[r²SCAN] PdPt8Al2 (space group C2/m): ΔEf = -0.51 eV per atom
[r2SCAN+rVV10] Pr(NO₃)₃·6H₂O (space group P1̄): ΔEf = -1.09 eV per atom; vs lab value: formation enthalpy -731.05 kcal/mol for Pr(NO3)3(H2O)6 (single crystal, 298 K)